DFT results

BaCaSn2O6 (I-42m, #121) | MACE-MPA-0+D3(BJ) (machine-learned potential) | lowest q = 0 optical phonon frequency ν_opt (minus sign if imaginary) -122.9 1/cm
Cd4S3Se (Pmm2) | MACE-MPA-0 (machine-learned potential) | lowest q = 0 optical phonon frequency ν_opt (minus sign if imaginary) 37.55 1/cm
PbCaNb2O6 (P4/mmm, #123) | DFT-PBEsol | lowest q = 0 optical phonon frequency ν_opt (minus sign if imaginary) -78.01 1/cm
Al2NP (P-4m2), on the lattice of Ga2NP | RPBE | lowest q = 0 optical phonon frequency ν_opt (minus sign if imaginary) 200.7 1/cm